Formula	Space group	Functional	Calculated minimum direct band gap [eV]	Bandgap calculated with spin–orbit coupling (SOC) [eV]	Calculated lowest direct bandgap including spin-orbit interaction [eV]
CsCeAgSe₃	P2₁/m, #11	HSE06 hybrid DFT	1.23	1.03	1.09